non-crystalline In-Zn oxide of metal composition In:Zn = 1:2, O atom (bonded to 2 In and 1 Zn; 3.33 Å from the defect) at interstitial H (charge -1; as a hydroxyl; nearest metals Zn at 2.4 Å, Zn at 2.5 Å, In at 2.9 Å, Zn at 3.0 Å and In at 3.1 Å) | DFT (r2SCAN) (remark: not checked against measurements; a learned potential made the glass; it may ionize in a larger cell; metals trap two of the electrons, and in HSE06 such forms are almost never as stable as charge +1; includes a lasting rearrangement of the glass; without the cell's charged background, about 0.2 eV higher per unit of positive charge; with the core hole its sign may differ) | initial-state O 1s core-level binding energy shift relative to the O average in the defect-free film -0.44 eV | initial-state O 1s core-level binding energy shift relative to the same atom in the defect-free structure -0.27 eV